Relaxed structures from a DFT study of Cl on O's site next to interstitial O in Al2O3 (R-3c)

They can include metastable forms, forms that only their symmetry keeps from distorting, and reference structures, such as a clean host or a free molecule. Many lattices were held, and may come from another functional. Learned potentials proposed many of the starting structures, and made any amorphous part.

A supercell with the defect (76 Al, 1 Cl and 114 O atoms, net moment 1 μB), relaxed in HSE06:
191
Lattice="4.7596 10.9917 -4.3321 7.1393 -9.6178 -4.3321 -11.8989 -1.374 -4.3321" pbc="T T T"
Al -0.007 0.014 -11.062
Al -0.006 -2.747 -10.599
Al -2.39 1.391 -10.577
Al 2.386 1.372 -10.569
O -3.112 -5.378 -9.757
O -0.921 -4.13 -9.773
O -3.116 -2.87 -9.775
O 1.652 -2.864 -9.759
O -0.732 -1.261 -9.756
O 4.029 -1.268 -9.741
O -3.308 0.002 -9.747
O 1.456 0 -9.745
O 6.202 -0.012 -9.74
O -0.733 1.264 -9.74
O 4.032 1.255 -9.731
O -3.119 2.876 -9.734
O 1.648 2.853 -9.734
O -0.925 4.131 -9.737
O -3.106 5.394 -9.738
O 8.664 1.242 -9.578
Al -4.759 -5.477 -8.909
Al 0 -5.502 -8.936
Al -2.391 -1.39 -8.928
Al 2.382 -1.376 -8.919
Al 7.154 -1.371 -8.913
Al -4.771 2.747 -8.906
Al 4.764 2.734 -8.898
Al -0.011 2.751 -8.904
Al -2.344 6.858 -8.869
Al -2.391 -4.146 -8.456
Al 2.397 -4.137 -8.44
Al -4.759 0.002 -8.429
Al -0.006 0.002 -8.443
Al 4.759 -0.01 -8.416
Al 9.495 0.006 -8.434
Al -2.389 4.12 -8.419
Al 2.379 4.094 -8.421
Al -4.755 -8.198 -8.342
Al -4.755 8.26 -8.343
O -1.672 -2.667 -7.661
O -1.636 -8.353 -7.571
O 0.738 -6.769 -7.59
O -4.025 -6.738 -7.562
O -6.213 -5.491 -7.574
O -1.459 -5.525 -7.615
O 3.303 -5.496 -7.577
O 0.732 -4.266 -7.626
O -4.032 -4.238 -7.588
O 5.488 -4.214 -7.587
O -6.414 -2.63 -7.572
O 3.112 -2.649 -7.586
O 7.865 -2.637 -7.594
O -3.846 -1.399 -7.616
O 0.944 -1.39 -7.634
O 5.675 -1.378 -7.577
O 10.443 -1.368 -7.592
O -6.405 -0.1 -7.572
O -1.648 -0.113 -7.587
O 3.108 -0.125 -7.576
O 7.854 -0.134 -7.554
O -4.051 1.515 -7.618
O 0.724 1.477 -7.576
O 5.484 1.476 -7.574
O 10.247 1.494 -7.567
O 3.298 2.731 -7.571
O -6.226 2.762 -7.587
O -1.465 2.754 -7.591
O -4.037 4.023 -7.583
O 0.726 4.006 -7.579
O 5.48 3.993 -7.582
O -6.407 5.618 -7.594
O -1.651 5.606 -7.575
O 3.099 5.571 -7.585
O -3.825 6.877 -7.564
O 0.909 6.862 -7.593
O -6.412 8.142 -7.57
O -1.634 8.128 -7.562
O -4.015 9.737 -7.55
O -3.812 -9.599 -7.537
O -6.423 -8.328 -7.527
O 8.051 2.774 -7.544
Al -0.007 -2.784 -6.904
Al 9.513 -2.738 -6.76
Al -7.145 -6.858 -6.722
Al -2.376 -6.874 -6.735
Al 2.394 -6.882 -6.742
Al -4.755 -2.757 -6.744
Al 4.764 -2.749 -6.744
Al -7.142 1.396 -6.741
Al -2.422 1.389 -6.745
Al 2.379 1.362 -6.735
Al 7.137 1.373 -6.739
Al -4.759 5.497 -6.742
Al 0.001 5.501 -6.735
Al 4.748 5.465 -6.738
Al -2.365 9.619 -6.726
Al 0.005 -5.564 -6.298
Al -4.769 -5.497 -6.259
Al 4.77 -5.49 -6.264
Al -2.409 -1.372 -6.283
Al 2.381 -1.418 -6.282
Al 7.132 -1.366 -6.265
Al -9.512 2.76 -6.26
Al -4.757 2.752 -6.259
Al -0.003 2.778 -6.276
Al 2.386 6.875 -6.266
Al 7.141 6.85 -6.255
Al 2.383 -9.632 -6.235
Al -7.072 -1.317 -6.244
Al 4.75 2.73 -6.25
Al -2.374 6.87 -6.239
O -0.653 -1.639 -5.648
O -3.234 0.148 -5.582
O -0.803 -4.134 -5.5
O 1.463 -2.836 -5.458
O -0.945 1.427 -5.456
O 1.646 -8.134 -5.414
O -0.927 -6.899 -5.421
O 3.845 -6.872 -5.414
O -3.127 -5.635 -5.419
O 1.651 -5.629 -5.428
O 6.416 -5.561 -5.411
O -5.478 -4.008 -5.412
O 4.043 -4.013 -5.412
O -3.3 -2.752 -5.427
O 6.212 -2.733 -5.411
O -10.211 -1.473 -5.358
O -5.466 -1.482 -5.405
O 4.013 -1.494 -5.403
O -7.859 0.123 -5.404
O 1.626 0.087 -5.445
O 6.396 0.114 -5.41
O -10.413 1.41 -5.391
O -5.698 1.389 -5.42
O 3.812 1.36 -5.4
O -7.865 2.64 -5.428
O -3.115 2.647 -5.415
O 1.634 2.621 -5.403
O 6.395 2.632 -5.413
O -5.486 4.234 -5.428
O -0.726 4.248 -5.422
O 4.026 4.226 -5.416
O -3.299 5.494 -5.412
O 1.462 5.496 -5.424
O 6.212 5.493 -5.422
O -0.723 6.761 -5.416
O 4.045 6.761 -5.428
O 1.667 8.357 -5.433
O 6.467 8.361 -5.388
O 3.854 9.635 -5.397
O -7.97 -2.712 -5.348
O 6.479 -7.996 -5.205
Al -0.101 -0.032 -4.908
Al -2.45 -4.17 -4.581
Al 2.406 -4.159 -4.584
Al -4.749 0.026 -4.584
Al 4.751 0 -4.568
Al -2.374 4.113 -4.574
Al 2.375 4.12 -4.575
Al 4.765 8.25 -4.571
Al 4.74 -8.243 -4.548
Al -9.5 0.037 -4.542
Al -0.096 -3.04 -4.301
Al 2.371 -6.881 -4.09
Al 4.776 -2.751 -4.098
Al -4.753 -2.725 -4.081
Al -7.127 1.37 -4.091
Al 2.334 1.374 -4.053
Al -0.003 5.503 -4.095
Al 4.756 5.504 -4.096
O -1.621 -0.508 -4.046
Al -2.341 1.341 -4.01
O 3.108 -5.385 -3.25
O 0.92 -4.182 -3.286
O -1.645 -2.946 -3.29
O -4.045 1.259 -3.267
O -1.63 2.919 -3.257
O 0.931 4.14 -3.25
O 3.109 5.39 -3.259
O 3.149 -2.875 -3.219
Cl 0.739 -1.348 -3.248
O -4.029 -1.25 -3.233
O -6.216 -0.003 -3.246
O 3.317 0.005 -3.217
O 0.703 1.278 -3.181
O 3.104 2.861 -3.249
Al -2.317 -1.319 -2.494
O -1.655 0.51 -2.489
Al 0.01 2.803 -2.376
Al 2.649 -1.401 -2.252
Al -0.022 0.188 -1.704
